compound  space group  theory  volume [Å³ per atom]
monoclinic HfZr7N8  C2/m, monoclinic  GGA-PBEsol  11.7